Calculated properties

crystal & space group & case & functional & remark & net spin on all the Hf atoms [electrons] & net spin on all the O atoms [electrons] & net spin on all the W atoms [electrons] \\
\hline
monoclinic HfO2 & P21/c & interstitial W, charge -3, spin 1/2, about C1 symmetry & r²SCAN on HSE06 geometries & this charge is never the stable one & 0.22 & 0.33 & 0.45 \\